Calculated properties

Calculations on interstitial H next to interstitial O in monoclinic ZrO2 (P21/c) (charge +1, on the O site with 3 Zr at 2.05 to 2.16 Å, atom: Zr with 8 O at 2.08 to 2.29 Å, 2.2 Å from the defect) with DFT-r2SCAN yield a Bader charge of Zr (ground state) of 2.67 e and a change in the Bader charge of Zr (from the perfect crystal) of 0.01 e.